transition-state theory with Eckart tunneling on r2SCAN-D4//ωB97X-D3(BJ) gives the gas-phase proton-transfer reaction TaBr$_{2}$Cl$_{3}$ + HCl → TaBrCl$_{4}$ + HBr (remark: the same calculation in ωB97M-V missed its lab check on rates) a log10 of the high-pressure-limit rate constant (cm³ molecule⁻¹ s⁻¹) at 100 °C of -14.4, a log10 of the high-pressure-limit rate constant (cm³ molecule⁻¹ s⁻¹) at 200 °C of -14.2, a log10 of the high-pressure-limit rate constant (cm³ molecule⁻¹ s⁻¹) at 300 °C of -14.0 and a log10 of the high-pressure-limit rate constant (cm³ molecule⁻¹ s⁻¹) at 400 °C of -13.8. transition-state theory with Eckart tunneling on ωB97M-V//ωB97X-D3(BJ) gives the gas-phase proton-transfer reaction GeCl(OH)$_{3}$ + H$_{2}$O → Ge(OH)$_{4}$ + HCl (remark: this method missed its lab check on rates) a log10 of the high-pressure-limit rate constant (cm³ molecule⁻¹ s⁻¹) at 100 °C of -21.2, a log10 of the high-pressure-limit rate constant (cm³ molecule⁻¹ s⁻¹) at 200 °C of -19.9, a log10 of the high-pressure-limit rate constant (cm³ molecule⁻¹ s⁻¹) at 300 °C of -19.0 and a log10 of the high-pressure-limit rate constant (cm³ molecule⁻¹ s⁻¹) at 400 °C of -18.3. transition-state theory with Eckart tunneling on CCSD(T)//ωB97X-D3(BJ) gives the gas-phase protolysis SnCl2 + HI → SnClI + HCl (remark: the same calculation in ωB97M-V missed its lab check on rates; overstated, as the saddle lies below the reactants; its basis overbinds saddles with such heavy atoms, so the barrier is probably too low) a log10 of the high-pressure-limit rate constant (cm³ molecule⁻¹ s⁻¹) at 100 °C of -12.2, a log10 of the high-pressure-limit rate constant (cm³ molecule⁻¹ s⁻¹) at 200 °C of -12.3, a log10 of the high-pressure-limit rate constant (cm³ molecule⁻¹ s⁻¹) at 300 °C of -12.4 and a log10 of the high-pressure-limit rate constant (cm³ molecule⁻¹ s⁻¹) at 400 °C of -12.4. transition-state theory with Eckart tunneling on CCSD(T)//ωB97X-D3(BJ) gives the vapor-phase conversion of HfF$_{4}$ and SiH(CH$_{3}$)$_{3}$ into HfHF$_{3}$ and SiF(CH$_{3}$)$_{3}$ by exchange of ligands (remark: not checked against measurements; its basis overbinds saddles with such heavy atoms, so the barrier is probably too low) a log10 of the high-pressure-limit rate constant (cm³ molecule⁻¹ s⁻¹) at 100 °C of -25.4, a log10 of the high-pressure-limit rate constant (cm³ molecule⁻¹ s⁻¹) at 200 °C of -23.1, a log10 of the high-pressure-limit rate constant (cm³ molecule⁻¹ s⁻¹) at 300 °C of -21.6 and a log10 of the high-pressure-limit rate constant (cm³ molecule⁻¹ s⁻¹) at 400 °C of -20.5. transition-state theory with Eckart tunneling on r2SCAN-D4//ωB97X-D3(BJ) gives the gas-phase proton-transfer reaction Ga(C$_{2}$H$_{5}$)F$_{2}$ + HF → GaF$_{3}$ + C$_{2}$H$_{6}$ (remark: the same calculation in ωB97M-V missed its lab check on rates) a log10 of the high-pressure-limit rate constant (cm³ molecule⁻¹ s⁻¹) at 100 °C of -17.1, a log10 of the high-pressure-limit rate constant (cm³ molecule⁻¹ s⁻¹) at 200 °C of -16.3, a log10 of the high-pressure-limit rate constant (cm³ molecule⁻¹ s⁻¹) at 300 °C of -15.7 and a log10 of the high-pressure-limit rate constant (cm³ molecule⁻¹ s⁻¹) at 400 °C of -15.3. transition-state theory with Eckart tunneling on PBE0-D3(BJ)//ωB97X-D3(BJ) gives the gas-phase protolysis SiHBr3 + H2 → SiH2Br2 + HBr (remark: the same calculation in ωB97M-V missed its lab check on rates) a log10 of the high-pressure-limit rate constant (cm³ molecule⁻¹ s⁻¹) at 100 °C of -40.4, a log10 of the high-pressure-limit rate constant (cm³ molecule⁻¹ s⁻¹) at 200 °C of -34.2, a log10 of the high-pressure-limit rate constant (cm³ molecule⁻¹ s⁻¹) at 300 °C of -30.2 and a log10 of the high-pressure-limit rate constant (cm³ molecule⁻¹ s⁻¹) at 400 °C of -27.4. transition-state theory with Eckart tunneling on PBE0-D3(BJ)//ωB97X-D3(BJ) predicts that the gas-phase protolysis Mo(CH2CHCH2)Cp(CO)2 + HBr → MoCpBr(CO)2 + CH3CHCH2 (remark: the same calculation in ωB97M-V missed its lab check on rates) has a log10 of the high-pressure-limit rate constant (cm³ molecule⁻¹ s⁻¹) at 100 °C of -20.6, a log10 of the high-pressure-limit rate constant (cm³ molecule⁻¹ s⁻¹) at 200 °C of -19.1, a log10 of the high-pressure-limit rate constant (cm³ molecule⁻¹ s⁻¹) at 300 °C of -18.1 and a log10 of the high-pressure-limit rate constant (cm³ molecule⁻¹ s⁻¹) at 400 °C of -17.4. transition-state theory with Eckart tunneling on ωB97M-V//ωB97X-D3(BJ) gives the gas-phase protolysis Pt(CH3)I(CO)2 + HI → PtI2(CO)2 + CH4 (remark: this method missed its lab check on rates) a log10 of the high-pressure-limit rate constant (cm³ molecule⁻¹ s⁻¹) at 100 °C of -26.8, a log10 of the high-pressure-limit rate constant (cm³ molecule⁻¹ s⁻¹) at 200 °C of -24.0, a log10 of the high-pressure-limit rate constant (cm³ molecule⁻¹ s⁻¹) at 300 °C of -22.2 and a log10 of the high-pressure-limit rate constant (cm³ molecule⁻¹ s⁻¹) at 400 °C of -20.9. transition-state theory with Eckart tunneling on PW6B95-D3(BJ)//ωB97X-D3(BJ) predicts that the gas-phase reaction Sb(N(CH$_{3}$)$_{2}$)3 + CH$_{3}$ → Sb(CH$_{3}$NCH$_{2}$)(N(CH$_{3}$)$_{2}$)2 + CH$_{4}$ has a log10 of the high-pressure-limit rate constant (cm³ molecule⁻¹ s⁻¹) at 100 °C of -15.5, a log10 of the high-pressure-limit rate constant (cm³ molecule⁻¹ s⁻¹) at 200 °C of -15.1, a log10 of the high-pressure-limit rate constant (cm³ molecule⁻¹ s⁻¹) at 300 °C of -14.7 and a log10 of the high-pressure-limit rate constant (cm³ molecule⁻¹ s⁻¹) at 400 °C of -14.4. transition-state theory with Eckart tunneling on ωB97M-V//ωB97X-D3(BJ) predicts that the protonolysis reaction NbI$_{5}$ + HN(CH$_{3}$)$_{2}$ → Nb(N(CH$_{3}$)$_{2}$)I4 + HI in the gas phase (remark: this method missed its lab check on rates; one step's saddle wasn't found in DFT) has a log10 of the high-pressure-limit rate constant (cm³ molecule⁻¹ s⁻¹) at 100 °C of -16.5, a log10 of the high-pressure-limit rate constant (cm³ molecule⁻¹ s⁻¹) at 200 °C of -16.1, a log10 of the high-pressure-limit rate constant (cm³ molecule⁻¹ s⁻¹) at 300 °C of -15.8 and a log10 of the high-pressure-limit rate constant (cm³ molecule⁻¹ s⁻¹) at 400 °C of -15.6. transition-state theory with Eckart tunneling on r2SCAN-D4//ωB97X-D3(BJ) predicts that the gas-phase protolysis Pt(CH3)(cod)Cl + HCl → Pt(cod)Cl2 + CH4 (cod: 1,5-cyclooctadiene) (remark: the same calculation in ωB97M-V missed its lab check on rates) has a log10 of the high-pressure-limit rate constant (cm³ molecule⁻¹ s⁻¹) at 100 °C of -23.1, a log10 of the high-pressure-limit rate constant (cm³ molecule⁻¹ s⁻¹) at 200 °C of -21.2, a log10 of the high-pressure-limit rate constant (cm³ molecule⁻¹ s⁻¹) at 300 °C of -19.9 and a log10 of the high-pressure-limit rate constant (cm³ molecule⁻¹ s⁻¹) at 400 °C of -19.0. transition-state theory with Eckart tunneling on r2SCAN-D4//ωB97X-D3(BJ) predicts that the gas-phase protolysis Ta(CH3)2(NH2)Cl2 + NH3 → Ta(CH3)(NH2)2Cl2 + CH4 (remark: the same calculation in ωB97M-V missed its lab check on rates) has a log10 of the high-pressure-limit rate constant (cm³ molecule⁻¹ s⁻¹) at 100 °C of -20.2, a log10 of the high-pressure-limit rate constant (cm³ molecule⁻¹ s⁻¹) at 200 °C of -19.0, a log10 of the high-pressure-limit rate constant (cm³ molecule⁻¹ s⁻¹) at 300 °C of -18.1 and a log10 of the high-pressure-limit rate constant (cm³ molecule⁻¹ s⁻¹) at 400 °C of -17.4. transition-state theory with Eckart tunneling on r2SCAN-D4//ωB97X-D3(BJ) gives the gas-phase ligand exchange Ni(acac)2 + Al(CH3)3 → Ni(acac)(CH3) + Al(acac)(CH3)2 (acac: acetylacetonate) (remark: not checked against measurements; a ground state's spin is unsure; overstated, as the saddle lies below the reactants) a log10 of the high-pressure-limit rate constant (cm³ molecule⁻¹ s⁻¹) at 100 °C of -10.3, a log10 of the high-pressure-limit rate constant (cm³ molecule⁻¹ s⁻¹) at 200 °C of -11.6, a log10 of the high-pressure-limit rate constant (cm³ molecule⁻¹ s⁻¹) at 300 °C of -12.4 and a log10 of the high-pressure-limit rate constant (cm³ molecule⁻¹ s⁻¹) at 400 °C of -13.0. transition-state theory with Eckart tunneling on r2SCAN-D4//ωB97X-D3(BJ) gives the gas-phase proton-transfer reaction SiBr$_{2}$(NH$_{2}$)$_{2}$ + NH$_{3}$ → SiBr(NH$_{2}$)$_{3}$ + HBr (remark: the same calculation in ωB97M-V missed its lab check on rates; a lower saddle may exist) a log10 of the high-pressure-limit rate constant (cm³ molecule⁻¹ s⁻¹) at 100 °C of -13.5, a log10 of the high-pressure-limit rate constant (cm³ molecule⁻¹ s⁻¹) at 200 °C of -13.0, a log10 of the high-pressure-limit rate constant (cm³ molecule⁻¹ s⁻¹) at 300 °C of -13.0 and a log10 of the high-pressure-limit rate constant (cm³ molecule⁻¹ s⁻¹) at 400 °C of -13.1. transition-state theory with Eckart tunneling on PW6B95-D3(BJ)//ωB97X-D3(BJ) gives the gas-phase oxidative addition of CH$_{3}$OH to Rh(CH$_{2}$CHCH$_{2}$)(CO) to form RhH(CH$_{2}$CHCH$_{2}$)(CH$_{3}$O)(CO) (remark: the same calculation in ωB97M-V missed its lab check on rates; may be far slower at low pressure) a log10 of the high-pressure-limit rate constant (cm³ molecule⁻¹ s⁻¹) at 100 °C of -22.2, a log10 of the high-pressure-limit rate constant (cm³ molecule⁻¹ s⁻¹) at 200 °C of -20.6, a log10 of the high-pressure-limit rate constant (cm³ molecule⁻¹ s⁻¹) at 300 °C of -19.5 and a log10 of the high-pressure-limit rate constant (cm³ molecule⁻¹ s⁻¹) at 400 °C of -18.8. transition-state theory with Eckart tunneling on ωB97M-V//ωB97X-D3(BJ) gives the gas-phase proton-transfer reaction Ru(NH$_{2}$)Cl$_{3}$ + NH$_{3}$ → Ru(NH$_{2}$)$_{2}$Cl$_{2}$ + HCl (remark: this method missed its lab check on rates; the pair may be trapped as a complex) a log10 of the high-pressure-limit rate constant (cm³ molecule⁻¹ s⁻¹) at 100 °C of -15.0, a log10 of the high-pressure-limit rate constant (cm³ molecule⁻¹ s⁻¹) at 200 °C of -14.7, a log10 of the high-pressure-limit rate constant (cm³ molecule⁻¹ s⁻¹) at 300 °C of -14.5 and a log10 of the high-pressure-limit rate constant (cm³ molecule⁻¹ s⁻¹) at 400 °C of -14.3. transition-state theory with Eckart tunneling on PW6B95-D3(BJ)//ωB97X-D3(BJ) gives the gas-phase abstraction Ti(N(CH3)2)2Cl2 + NH2 → Ti(CH3NCH2)(N(CH3)2)Cl2 + NH3 (remark: not checked against measurements) a log10 of the high-pressure-limit rate constant (cm³ molecule⁻¹ s⁻¹) at 100 °C of -14.3, a log10 of the high-pressure-limit rate constant (cm³ molecule⁻¹ s⁻¹) at 200 °C of -14.3, a log10 of the high-pressure-limit rate constant (cm³ molecule⁻¹ s⁻¹) at 300 °C of -14.3 and a log10 of the high-pressure-limit rate constant (cm³ molecule⁻¹ s⁻¹) at 400 °C of -14.2. transition-state theory with Eckart tunneling on ωB97M-V//ωB97X-D3(BJ) gives the gas-phase oxidative addition of HI to IrH(CO)$_{3}$ to form IrH$_{2}$I(CO)$_{3}$ (remark: this method missed its lab check on rates; overstated, as the saddle lies below the reactants; may be far slower at low pressure) a log10 of the high-pressure-limit rate constant (cm³ molecule⁻¹ s⁻¹) at 100 °C of -11.3, a log10 of the high-pressure-limit rate constant (cm³ molecule⁻¹ s⁻¹) at 200 °C of -11.7, a log10 of the high-pressure-limit rate constant (cm³ molecule⁻¹ s⁻¹) at 300 °C of -12.0 and a log10 of the high-pressure-limit rate constant (cm³ molecule⁻¹ s⁻¹) at 400 °C of -12.2. transition-state theory with Eckart tunneling on PBE0-D3(BJ)//ωB97X-D3(BJ) gives the vapor-phase conversion of NbI$_{5}$ and SiH(CH$_{3}$)$_{3}$ into NbHI$_{4}$ and SiI(CH$_{3}$)$_{3}$ by exchange of ligands (remark: not checked against measurements) a log10 of the high-pressure-limit rate constant (cm³ molecule⁻¹ s⁻¹) at 100 °C of -19.2, a log10 of the high-pressure-limit rate constant (cm³ molecule⁻¹ s⁻¹) at 200 °C of -18.5, a log10 of the high-pressure-limit rate constant (cm³ molecule⁻¹ s⁻¹) at 300 °C of -18.0 and a log10 of the high-pressure-limit rate constant (cm³ molecule⁻¹ s⁻¹) at 400 °C of -17.6. transition-state theory with Eckart tunneling on CCSD(T)//ωB97X-D3(BJ) gives the gas-phase ligand exchange SiH2I2 + Al(CH3)2Cl → SiHClI2 + AlH(CH3)2 (remark: not checked against measurements; its basis overbinds saddles with such heavy atoms, so the barrier is probably too low) a log10 of the high-pressure-limit rate constant (cm³ molecule⁻¹ s⁻¹) at 100 °C of -26.9, a log10 of the high-pressure-limit rate constant (cm³ molecule⁻¹ s⁻¹) at 200 °C of -24.4, a log10 of the high-pressure-limit rate constant (cm³ molecule⁻¹ s⁻¹) at 300 °C of -22.8 and a log10 of the high-pressure-limit rate constant (cm³ molecule⁻¹ s⁻¹) at 400 °C of -21.6. transition-state theory with Eckart tunneling on CCSD(T)//ωB97X-D3(BJ) gives the protolytic elimination of HCl from RhCl3 + PH3 to form Rh(PH2)Cl2 in the gas phase (remark: the same calculation in ωB97M-V missed its lab check on rates; in ωB97M-V at 300 °C it's limited by collisions, so only an upper bound; a ground state's spin is unsure; needs a change of spin, so may be far slower; overstated, as the saddle lies below the reactants; its basis overbinds saddles with such heavy atoms, so the barrier is probably too low) a common logarithm of the limiting high-pressure second-order rate constant in cm³/(molecule·s) at 100 °C via the singlet pathway of -9.4, a common logarithm of the limiting high-pressure second-order rate constant in cm³/(molecule·s) at 200 °C via the singlet pathway of -9.3, a common logarithm of the limiting high-pressure second-order rate constant in cm³/(molecule·s) at 300 °C via the singlet pathway of -9.3 and a common logarithm of the limiting high-pressure second-order rate constant in cm³/(molecule·s) at 400 °C via the singlet pathway of -9.3. transition-state theory with Eckart tunneling on r2SCAN-D4//ωB97X-D3(BJ) predicts that the gas-phase protolysis Al(C2H5)(NH2)2 + NH3 → Al(NH2)3 + C2H6 (remark: the same calculation in ωB97M-V missed its lab check on rates) has a log10 of the high-pressure-limit rate constant (cm³ molecule⁻¹ s⁻¹) at 100 °C of -16.6, a log10 of the high-pressure-limit rate constant (cm³ molecule⁻¹ s⁻¹) at 200 °C of -16.0, a log10 of the high-pressure-limit rate constant (cm³ molecule⁻¹ s⁻¹) at 300 °C of -15.4 and a log10 of the high-pressure-limit rate constant (cm³ molecule⁻¹ s⁻¹) at 400 °C of -15.0. transition-state theory with Eckart tunneling on r2SCAN-D4//ωB97X-D3(BJ) (ωB97X-V for some structures) predicts that the gas-phase oxidative addition Ru(cymene) + HF → RuH(cymene)F (cymene: p-cymene) (remark: the same calculation in ωB97M-V missed its lab check on rates; needs a change of spin, so may be far slower; may be far slower at low pressure) has a base-10 logarithm of the bimolecular rate constant in cm³ molecule⁻¹ s⁻¹ for the triplet path at 100 °C in the high-pressure limit of -11.1, a base-10 logarithm of the bimolecular rate constant in cm³ molecule⁻¹ s⁻¹ for the triplet path at 200 °C in the high-pressure limit of -11.4, a base-10 logarithm of the bimolecular rate constant in cm³ molecule⁻¹ s⁻¹ for the triplet path at 300 °C in the high-pressure limit of -11.5 and a base-10 logarithm of the bimolecular rate constant in cm³ molecule⁻¹ s⁻¹ for the triplet path at 400 °C in the high-pressure limit of -11.6. transition-state theory with Eckart tunneling on PBE0-D3(BJ)//ωB97X-D3(BJ) predicts that the gas-phase oxidative addition of HF to RhH(CO)$_{3}$ to form RhH$_{2}$F(CO)$_{3}$ (remark: the same calculation in ωB97M-V missed its lab check on rates; may be far slower at low pressure) has a log10 of the high-pressure-limit rate constant (cm³ molecule⁻¹ s⁻¹) at 100 °C of -32.5, a log10 of the high-pressure-limit rate constant (cm³ molecule⁻¹ s⁻¹) at 200 °C of -28.4, a log10 of the high-pressure-limit rate constant (cm³ molecule⁻¹ s⁻¹) at 300 °C of -25.7 and a log10 of the high-pressure-limit rate constant (cm³ molecule⁻¹ s⁻¹) at 400 °C of -23.8.